Computed values

Crystal & Space group & Theory & E$_g$^dir − E$_g$ (DD-r2SCANH) [eV] \\
\hline
ZrNF & No. 59 & DD-r²SCANH with spin-orbit coupling & 0.04 \\
Cd$_2$ZnS$_3$ & No. 44 & DD-r²SCANH with spin-orbit coupling & 0.00 \\